Computed values

| Compound | Space group | Case | Functional | Remark | Result |
|---|---|---|---|---|---|
| bond scission in CH3NH2* to give CH3* and NH2* on a β-Mo2N(001) slab terminated by Mo and N atoms | - | - | harmonic transition-state theory on RPBE//rev-vdW-DF2 | - | log10 of the forward rate constant in s⁻¹ (200 °C) -9.9; log10 of the forward rate constant in s⁻¹ (300 °C) -5.8; log10 of the forward rate constant in s⁻¹ (400 °C) -2.9; log10 of the backward rate constant in s⁻¹ (300 °C, per site at unit coverages) -8.4; log10 of the reaction probability per collision from the gas (300 °C) -16.7 |
| TaN | P-6m2 | random vacancies on the N sublattice, 5.9 per 100 lattice sites, or 12% of the N sites, atoms at rest, averaged over directions | PBEsol + Kubo-Greenwood | not checked against measurements; over 15% unsure, as the sampled cells differ; unreliable and perhaps mostly an artifact, as the method gives even the perfect crystal a sizable resistivity; the host has few or slow carriers, so it may be off severalfold | residual resistivity 670 μΩ cm; residual resistivity per defect concentration 110 μΩ cm per % of sites |
| CHCHCHCCHCHO* + O* → CHCHCHCCHCO* + OH* step on the (111) surface of Ir | - | - | harmonic transition-state theory on rev-vdW-DF2 | this method missed its lab check on barriers | log10 of the forward rate constant in s⁻¹ (200 °C, per site at unit coverages) -3.3; log10 of the forward rate constant in s⁻¹ (300 °C, per site at unit coverages) -0.4; log10 of the forward rate constant in s⁻¹ (400 °C, per site at unit coverages) 1.6; log10 of the backward rate constant in s⁻¹ (300 °C, per site at unit coverages) -2.4 |
| monoclinic ZrO2 | P2_1/c | Si substitutional on Zr (Si_Zr), net spin 1 μB at charge +1 and 0 μB at charge 0, in a metastable form at charge 0 | HSE06 | it has rearranged away from the named sites; the host also self-traps holes; from an extrapolated curve; such barriers missed their lab check, and real ones can be far lower | classical capture barrier from the configuration-coordinate curves (hole capture at charge 0) 0.02 eV; Marcus capture barrier (hole capture at charge 0) 0.03 eV |
| (Sc + V)-doped rutile TiO2 (8-f.u. cell, Ti sites substituted with 1 Sc and 1 V) | - | lowest arrangement found, stress-free, space group P1, the ideal rutile cell's axes a ≤ b | r2SCAN+rVV10 | not checked against measurements | lattice constant a 4.620 Å; lattice constant b 4.623 Å; lattice constant c 2.969 Å; volume per formula unit 31.70 Å³; largest deviation of a cell angle from 90° 0.6 degrees |
| B2H6/α-cristobalite SiO2(101), surface groups: 2.4 OSiMe3 nm⁻² + 2.4 OH nm⁻² | - | coverage 0.61 per nm², intact | RPBE-D3//r2SCAN+rVV10 | not checked against measurements; one of several forms of this termination | adsorption energy (negative if bound) -0.29 eV |
| Ru on Cu(100)-supported pseudomorphic bilayer Co (one adatom) | - | - | r2SCAN+rVV10 | not checked against measurements; the added element's arrangement is assumed | hopping diffusion barrier in the easiest direction 0.896 eV; barrier for exchange with a surface atom 1.459 eV |
| fluorine interstitial defect in amorphous In-Ga-Zn oxide of metal composition In:Ga:Zn = 3:1:2 | - | at a site where it rests at charge -1 as a fluoride ion, with F bonded to In at 2.17 Å, In at 2.26 Å, Fermi level at the conduction band minimum, against ½F2 | HSE06 (relaxed in HSE06) | a learned potential made the glass; not checked against measurements; one site in one model; the glass itself moved as HSE06 relaxed it | formation energy (charge -1) -3.62 eV |
| the aqueous cleavage of the Ge-H bond of Ge(SiH3)(OH)2-H (a cluster model of SiGe) by OH⁻ | - | 3 further explicit waters, etchant at 1 mol/L, associative path | DLPNO-CCSD(T)/CBS//B3LYP-D4 plus ωB97M-V/SMD solvation | this method missed its lab check | Gibbs energy of the reactant complex relative to the separated reactants (25 °C) 13.6 kJ/mol; Gibbs energy of the first transition state relative to the separated reactants (Ge-O forms and H transfer, 25 °C) 35.8 kJ/mol; Gibbs energy of the first intermediate relative to the separated reactants (adduct, 25 °C) 31.5 kJ/mol; Gibbs energy of the second transition state relative to the separated reactants (Ge-H breaks, 25 °C) 98.3 kJ/mol; Gibbs energy of the second intermediate relative to the separated reactants (with the bond broken and a new group on the center, 25 °C) 89.4 kJ/mol; Gibbs energy of the third transition state relative to the separated reactants (H transfer, 25 °C) 96.3 kJ/mol |
| interstitial O in amorphous In-Ga oxide (In:Ga = 2:1) | - | at a site where it rests at charge 0 as a peroxide ion, with O bonded to In at 2.15 Å, In at 2.15 Å, and O bonded to Ga at 1.93 Å, In at 2.30 Å, Fermi level at the conduction band minimum, against ½O2 | HISS | a learned potential made the glass; not checked against measurements, and a related check on crystals missed; a single hole may be bound too weakly; one site in one model | formation energy (charge -1) 0.83 eV |
| polar orthorhombic (Pca21) Hf0.5Zr0.5O2 with Ce on 18.8% of the cation sites | - | stress-free, one quasi-random Hf13Zr13Ce6O64 cell, uniform polarization reversal through the tetragonal structure | HSE06 on r2SCAN+rVV10 geometries | not checked against measurements | switching barrier 24.6 meV per formula unit |
| gas-phase reaction GeCl2(NH3) → GeCl2 + NH3 | - | - | ωB97M(2)//PBE0-D3(BJ) | not checked against measurements | bond dissociation enthalpy at 298 K 83.9 kJ/mol |
| perovskite SrTiO3:N,F (1 N_O + 1 F_O per 8 f.u.) | - | lowest arrangement found, stress-free, space group P1, pseudocubic axes a ≤ b ≤ c | r2SCAN+rVV10 | this method missed its lab check; functionals disagree on how polar it is; the cell is polar, so this may be a frozen ferroelectric's response; its symmetry isn't settled; omits the quantum motion that keeps real SrTiO3 non-polar | soft-mode frequency along a 13 cm-1; soft-mode frequency along b 13 cm-1; soft-mode frequency along c 29 cm-1; soft-mode share of the ionic permittivity along a 0.44; soft-mode share of the ionic permittivity along b 0.40; soft-mode share of the ionic permittivity along c 0.11 |
| NiAl | Pm-3m | vacancy-assisted Mg migration, on Ni's site, paired with a vacancy of Ni | r2SCAN | this method missed its lab check; an upper bound | activation energy of diffusion at a fixed vacancy concentration 2.76 eV |
| Ag on Ta's site in amorphous Ta36Si14N50 | - | mean over sites | r2SCAN | a learned potential made the glass | Bader charge of Ag 0.38 e; Bader volume of Ag 14.7 Å³; magnetic moment of Ag 0.0 μB; distance from Ag to its nearest atom 2.28 Å |
| Al8Mo3 | C2/m | 0.2 at.% excess Mo, cell with β = 101° | RPBE + dilute-defect thermodynamics | the same calculation in r2SCAN missed its lab check on diffusion in compounds | effective activation energy at 300 °C of diffusion by the Al vacancy, formation plus migration (along c) 2.50 eV; effective activation energy at 300 °C of diffusion by the Al interstitial, formation plus migration (along c) 5.29 eV |
| 4H-SiC | P63mc | Mo on Si's site, on the 2a site with 4 C neighbours at a mean 1.88 Å | HSE06 | less sure for a partly filled d or f shell; the host's gap may be too narrow | transition level above valence band (+2/+1) 0.55 eV; transition level below conduction band (+2/+1) 2.59 eV; transition level above valence band (+1/0) 1.19 eV; transition level below conduction band (+1/0) 1.95 eV |
| Br-adsorbed Au(100) (θ = 17.8 Br/nm², initially adsorbate-free surface) | - | reaction 1/2 Br2(g) → Br(surface), 1.34 nm² cell | RPBE//r2SCAN+rVV10 | r2SCAN+rVV10 missed its lab check; a rebuilt layer, which a real surface needn't reach | mean reaction energy (from zero up to this coverage) -0.21 eV; mean reaction energy (from 11.9 per nm² up to this coverage) 0.14 eV |
| OH-covered Cu2O(100) (5.6 bridging OH per nm²), a model for native Cu oxide | - | reaction [C2H5O]* + MoCl5 → Cl* + [C2H5O]MoCl4 at a full inhibitor layer of ethanol (bound by EtOH + OH* → C2H5O* + H2O; 5.6 per nm²), less one molecule per cell,, 1.43 nm² cell | optB88-vdW//r2SCAN+rVV10 | not checked against measurements; in the adsorbed product the ligand only bridges to the surface; other bonds change too | reaction energy (from the separated reactants to the adsorbed products) -1.59 eV |
| Rh (fcc) sigma-3 (112)[1-10] symmetric tilt grain boundary containing Si | - | substituting on the most open Rh site, one solute atom per 0.71 nm² | r2SCAN | this method missed its lab check | segregation energy from a substitutional site in bulk Rh (negative if bound) 0.14 eV |
| gas-phase ion-pair formation e⁻ + CuCp(NMe3) → Cu(NMe3)⁺ + Cp⁻ + e⁻ | - | - | r2SCAN-D4//ωB97X-D3(BJ) | not checked against measurements | thermochemical threshold energy at 0 K 7.29 eV |
| β-Si3N4 | - | C interstitial (C_i), net spin 0 μB at charge +2 and 1 μB at charge +1 | HSE06 | such values missed their lab check | emission width at 0 K (electron capture at charge +2) 0.40 eV |
| clean Si0.5Ge0.5(001)-2×1 | - | band of the bend of SiH bonded to two Ge and Si (2 modes per cell) at the reacting site after the step GeH4(g) → GeH3* + H* (at the two atoms of one dimer (bare Si and bare Si)), 2.5 nm² cell | r2SCAN+rVV10 | the product may have lower forms | harmonic wavenumber (intensity-weighted mean) 612 cm-1; harmonic wavenumber with D in place of H 459 cm-1 |
| adlayer of CoCp on Co/Si-terminated CoSi(100) | - | 1.17 nm² cell | optB88-vdW//rev-vdW-DF2 | not checked against measurements | mean formation energy per adsorbate (0.9 per nm², against Co(s), CH4(g) and H2(g)) 4.29 eV; mean formation energy per adsorbate (1.7 per nm², against Co(s), CH4(g) and H2(g)) 4.29 eV; mean formation energy per adsorbate (2.6 per nm², against Co(s), CH4(g) and H2(g)) 4.46 eV; mean formation energy per adsorbate (3.4 per nm², against Co(s), CH4(g) and H2(g)) 4.57 eV; mean formation energy per adsorbate (4.3 per nm², against Co(s), CH4(g) and H2(g)) 5.16 eV |
| beta-Ga2O3 | - | C substitutional on O (C_O), threefold (two tetrahedral Ga neighbors) O site, neutral, C relaxed off the site, 1e20 defects/cm³, 300 K, relaxation-time approximation | HSE06 (partly with r2SCAN force constants) + T-matrix and Boltzmann transport | the same calculation in r2SCAN missed its lab check | phonon frequency (below which 50% of the heat is carried) 2.1 THz; phonon mean free path (below which 50% of the heat is carried) 79 nm |
| gaseous InCl2(NMe3)⁻ | - | singlet, anion of: dichloro(trimethylamine)indium | ωB97X-D3(BJ) | - | Hirshfeld charge on the In atom 0.03 e; Hirshfeld charge on each Cl atom -0.49 e; Hirshfeld charge on the trimethylamine ligand -0.05 e |
| V_O defect in the interface region of Al2O3 on Ge(001) | - | 0.4 Å into the amorphous Al2O3 from interface 1, the upper (001) face of Ge against Al2O3, total charge 0, reaction: among the atoms of the O vacancy + H2, a step that breaks Ge-H, Ge-H and Al-O and forms Ge-H, Ge-H, Ge-O, O-Al, Al-O and Al-H | r2SCAN | one path at one site in one model; not checked against measurements | reaction energy (final less initial state) 0.44 eV |
| (10-14)-oriented CoCl2 surface | - | ligand transfer Cl* + Zn(C2H5)2 → C2H5* + ZnCl(C2H5), which hands C2H5 to a top Co atom (originally bonded to 5 Cl), 1.49 nm² cell | RPBE//r2SCAN+rVV10 | not checked against measurements | adsorption energy before reaction (negative if bound) 0.36 eV; reaction energy (from the separated reactants to the separated products, in the surface's lowest form found) -0.04 eV |
| wurtzite GaN | P6_3mc | Pt substitutional on Ga (Pt_Ga), charge 0, spin 3/2, about C3v symmetry, nucleus: N with 3 Ga at 1.93 to 1.94 Å and 1 Pt at 2.10 Å, 2.1 Å from the atom with the most spin, mean of 4 alike | HSE06 | - | isotropic ¹⁴N hyperfine coupling a 10.4 MHz; axial ¹⁴N hyperfine coupling b (A∥ = a + 2b) 3.23 MHz; quadrupole coupling eQVzz/h of ¹⁴N 1.20 MHz; field-gradient asymmetry η 0.05; net spin on the atom (in its Voronoi cell) 0.291 electrons; net s spin on the atom (in its PAW sphere) 0.014 electrons |
| alpha-Al2O3 | - | C interstitial (C_i) | r2SCAN with HSE06 band edges | a lower state may be missing; an unsure finite-size correction; the host's gap may be too narrow | transition level above valence band (+4/+2) 3.28 eV; transition level below conduction band (+4/+2) 4.83 eV |
| Cu adatom on Ag(111) | - | - | transition-state theory on PBEsol with r2SCAN+rVV10's prefactor | the same calculation in r2SCAN+rVV10 missed its lab check on barriers | rate per path of hopping in the easiest direction (25 °C) 6.7e+10 s⁻¹ |
| gas-phase dissociative electron attachment e⁻ + EtOH → CH2CH2OH + H⁻ | - | parent molecule: ethanol | PBE0-D3(BJ)//ωB97X-D3(BJ) | not checked against measurements | thermochemical threshold energy at 0 K 3.58 eV |